Computed values

With PBEsol, we obtain for HfAuAg [I4mm] a lowest zone-center optical phonon frequency (negative if imaginary) of 104.3 cm^-1.

With PBEsol, we obtain for ordered YSc0.5Ga0.5N2 [C2/m, #12] (fixed Y2ScInN4 cell) a lowest zone-center optical phonon frequency (negative if imaginary) of -57.73 cm^-1, a mean high-frequency relative permittivity of 10.28 and a direction-averaged n(0) of 3.206.

With SevenNet-0 (machine-learned potential), we obtain for LaNi2Sb2 [I4/mmm, #139] a lowest zone-center optical phonon frequency (negative if imaginary) of -37.68 cm^-1.

Calculations on CaCu2In [R-3m, #166] with LDA yield a lowest zone-center optical phonon frequency (negative if imaginary) of 59.88 cm^-1.

With PBEsol, we obtain for YbHg2P2 [P-3m1, #164] a lowest zone-center optical phonon frequency (negative if imaginary) of 49.67 cm^-1.

With PET-MAD-S 1.6+D3(BJ) (machine-learned potential), we obtain for Po3Bi2 [R-3m, #166] a lowest zone-center optical phonon frequency (negative if imaginary) of 32.90 cm^-1.

With SevenNet-0 (machine-learned potential), we obtain for Mn2AlZn [P4/mmm, #123] a lowest zone-center optical phonon frequency (negative if imaginary) of 113.0 cm^-1.

With SevenNet-l3i5 (machine-learned potential), we obtain for Mo4Cr3WMn4Ga4 [P-43m] a lowest zone-center optical phonon frequency (negative if imaginary) of -85.77 cm^-1.